| compound | symmetry | case | theory | work function Φ [eV] |
|---|---|---|---|---|
| NbCo₂B(010) surface | P2₁/c | outermost layer 2 Co, subsurface NbB | r2SCAN | 4.32 |
| CrTa₂O₆(001) surface | P4₂/mnm | outermost layer a half layer of CrO₂, subsurface TaO₂ | r2SCAN | 4.16 |
| RuGa₃(111) surface | P4₂/mnm | outermost layer a half layer of Ga, subsurface Ga | r2SCAN | 4.36 |
| La3Ni13B2 | P6/mmm | (0001) surface, ending in 3 Ni over LaB2 | r2SCAN | 4.88 |
| HoCoGa(001) surface | Pnma | outermost layer Ho, subsurface Ga | r2SCAN | 2.49 |
| Li₂AgPb(111) surface | F-43m | outermost layer a half layer of Li, subsurface Ag | r2SCAN | 3.38 |
| ThCr2Si2-type LaCo₂Si₂(001) surface | - | outermost layer Si, subsurface 2 Co | r2SCAN | 4.85 |
| Ti₃Ru₄Zn(0001) surface | R-3m | outermost layer Ru, subsurface Ti | r2SCAN | 3.99 |